- Cd diffusion along the Σ5 (310)[001] symmetric tilt grain boundary in fcc Cu: RPBE (remark: the same calculation in r2SCAN missed its lab check; may depend on the cell's width) Ea along [001], with any defect formation energy included 1.45 eV, activation energy in the easiest direction minus the bulk value -0.03 eV, ΔQ + E_seg for the direction of lowest activation energy, with ΔQ = Qgb − Q_bulk -0.91 eV